Simulation summary

crystal; space group; theory; result
NaBi2OsO6; R3; DFT-r2SCAN; sizes of spin moments (with spin-orbit coupling, Os) 1.24 μB
monoclinic Fe1 La1 O6 Ti1 Zn1; Pc; r2SCAN+U; elastic constant (C46) -0.1 GPa
tetragonal Br2 K1 Tl1; P4/mmm; r2SCAN+rVV10; "electrons per atom (filled shells, K 3p) 6.0; band centre from the valence band top (filled shells, K 3p) -13.06 eV; electrons per atom (filled shells, Tl 6s) 1.9; band centre from the valence band top (filled shells, Tl 6s) -4.00 eV; electrons per atom (filled shells, Tl 6p) 0.9; electrons per atom (filled shells, Br 4p) 5.6"
monoclinic Ir1 Li3 Na2 O6; C2/m; DFT-HSE06; calculated band gap 0.55 eV
rhombohedral As1 Ge3 Te4 Y8; R-3m; r2SCAN+rVV10; "mean Bader basin volume (Y) 16.5 Å³; mean Bader basin volume (Ge) 35.5 Å³; mean Bader basin volume (As) 34.7 Å³; mean Bader basin volume (Te) 40.6 Å³"
tetragonal F6 Mn2 V1; P4_2/mnm; r2SCAN+U shifted to the HSE06 gap; "refractive index at 589 nm (across c) 1.53; refractive index at 589 nm (along c) 1.54"
cubic Ge1 Li1 Mn1 Ni1; F-43m; DFT-r2SCAN; "mean Bader basin volume (Li) 2.9 Å³; mean Bader basin volume (Mn) 12.8 Å³; mean Bader basin volume (Ni) 14.5 Å³; mean Bader basin volume (Ge) 19.0 Å³"
Sc3Au2Ga; P4/mmm; DFT-r2SCAN; "interband ε2 (0.5 eV) 55; interband ε2 (0.75 eV) 42; interband ε2 (1 eV) 27; interband ε2 (1.25 eV) 22; interband ε2 (1.5 eV) 18; interband ε2 (2 eV) 14"
BaPt2In5; Immm; DFT-r2SCAN; volume 24.5 Å³ per atom
monoclinic S5 Se1 Y5; C2/m; DFT-r2SCAN; "nearest neighbours (Y–S) 2.69 Å; nearest neighbours (Y–Se) 2.78 Å"
orthorhombic Au1 Si1 Y1; Immm; DFT-r2SCAN; resistivity times mean free path along worst axis 39.6 ×10⁻¹⁶ Ω m²
orthorhombic Mg1 Pt4; Imma; DFT-r2SCAN; states at the Fermi level per eV per atom of its element (Pt 5d) 0.61
MgPdCuGa; F-43m; DFT-r2SCAN; "states at the Fermi level per eV per atom of its element (Pd 4d) 0.20; states at the Fermi level per eV per atom of its element (Cu 3d) 0.085; states at the Fermi level per eV per atom of its element (Ga 4s) 0.083; states at the Fermi level per eV per atom of its element (Ga 4p) 0.51"
trigonal Br8 Mn2 Na1 Rb3; P-3m1; r2SCAN+U+rVV10; volume 34.8 Å³ per atom
tetragonal Ba2 F1 In1 O3; P4/nmm; DFT-r2SCAN; "mean Bader charge (Ba) 1.57 e; mean Bader charge (In) 1.90 e; mean Bader charge (O) -1.39 e; mean Bader charge (F) -0.87 e"
monoclinic C14H18BrNOS; P2_1; r2SCAN+rVV10; "bulk over shear modulus 2.26; longitudinal sound speed 3.39 km/s; transverse sound speed 1.79 km/s; mean sound speed 2.00 km/s; Debye temperature 277 K; minimum lattice thermal conductivity 0.84 W/(m K)"